Simulation summary

| formula | system | functional | remark | result |
|---|---|---|---|---|
| amorphous InGaZnO_x (In/Ga/Zn molar ratio 1/2/1) | O atom (bonded to 2 Ga and 1 Zn; 3.68 Å from the defect) at an O vacancy (charge +2; the missing O was bonded to 1 In and 2 Ga; nearest metals Ga at 2.1 Å, Ga at 2.3 Å, In at 3.2 Å, In at 3.4 Å and Ga at 3.5 Å) | LAK on r²SCAN geometries | such values missed their lab check; a learned potential made the glass; the structure isn't a minimum in HSE06; includes a lasting rearrangement of the glass | ¹⁷O quadrupolar coupling constant C_Q 3.65 MHz |
| amorphous InGaZnO_x (In/Ga/Zn molar ratio 3/2/1) | O atom (bonded to 3 In; 3.63 Å from the defect) at interstitial H (charge -1; as H on metal; nearest metals In at 1.8 Å, In at 1.9 Å, In at 2.7 Å, In at 3.0 Å and Zn at 3.2 Å) | r²SCAN | such values missed their lab check; a learned potential made the glass; usually not the lowest form at this charge | ¹⁷O quadrupolar coupling constant C_Q 5.39 MHz; asymmetry η$_{Q}$ of the quadrupole coupling tensor 0.39 |
| indium zinc oxide (amorphous, 5 In per 1 Zn) | O atom (bonded to 4 In; 1.79 Å from the defect) at an O vacancy (charge +2; the missing O was bonded to 3 In; nearest metals In at 2.1 Å, In at 2.1 Å, In at 2.7 Å, Zn at 3.0 Å and In at 3.8 Å) | LAK on r²SCAN geometries | such values missed their lab check; a learned potential made the glass | ¹⁷O quadrupolar coupling constant C_Q 3.67 MHz |
| gallium zinc oxide (amorphous, 1 Ga per 5 Zn) | O atom (bonded to 4 Zn; 3.48 Å from the defect) at interstitial H (charge -1; as a hydroxyl; nearest metals Zn at 2.4 Å, Zn at 2.5 Å, Zn at 2.5 Å, Zn at 2.8 Å and Zn at 3.1 Å) | LAK on r²SCAN geometries | such values missed their lab check; a learned potential made the glass; it may ionize in a larger cell; metals trap two of the electrons, and in HSE06 such forms are almost never as stable as charge +1 | ¹⁷O quadrupolar coupling constant C_Q -1.86 MHz |
| amorphous InGaZnO_x (In/Ga/Zn molar ratio 1/4/1) | O atom (bonded to 3 Ga; to 2 Ga without the defect; 2.74 Å from the defect) at an O vacancy holding one H (charge +1; as H on metal; the missing O was bonded to 3 Ga; nearest metals Ga at 1.7 Å, Ga at 1.9 Å, Ga at 2.4 Å, Ga at 3.6 Å and Ga at 3.8 Å) | HSE06 on r²SCAN geometries | such values missed their lab check; a learned potential made the glass | ¹⁷O quadrupolar coupling constant C_Q 5.45 MHz |
| indium gallium oxide (amorphous, 2 In per 1 Ga) | O atom (bonded to 2 In and 1 Ga; 2.77 Å from the defect) at an O vacancy (charge +2; the missing O was bonded to 3 In and 1 Ga; nearest metals In at 2.4 Å, Ga at 2.5 Å, In at 2.5 Å, In at 2.6 Å and Ga at 3.3 Å) | LAK on r²SCAN geometries | such values missed their lab check; a learned potential made the glass; includes a lasting rearrangement of the glass | ¹⁷O quadrupolar coupling constant C_Q 3.70 MHz |
| amorphous In-Ga-Zn oxide (In:Ga:Zn = 2:1:3) | O atom (bonded to 2 In and 2 Zn; 3.48 Å from the defect) at interstitial H (charge -1; as a hydroxyl; nearest metals Zn at 2.4 Å, Zn at 2.5 Å, Ga at 2.5 Å, In at 2.8 Å and Ga at 3.0 Å) | LAK on r²SCAN geometries | such values missed their lab check; a learned potential made the glass; metals trap two of the electrons, and in HSE06 such forms are almost never as stable as charge +1; includes a lasting rearrangement of the glass | ¹⁷O quadrupolar coupling constant C_Q -3.63 MHz |
| amorphous Ga-Zn oxide (Ga:Zn = 5:1) | O atom (bonded to 2 Ga and 1 Zn; 2.76 Å from the defect) at an O vacancy with one H 2.8 Å away (charge -1; as H on metal; the missing O was bonded to 3 Ga; the metals nearest to the vacant site are Ga at 1.5 Å, Ga at 1.6 Å, Ga at 2.3 Å, Ga at 2.9 Å and Ga at 3.1 Å) | r²SCAN | such values missed their lab check; a learned potential made the glass; metals trap two of the electrons | ¹⁷O quadrupolar coupling constant C_Q 5.79 MHz; asymmetry η$_{Q}$ of the quadrupole coupling tensor 0.21 |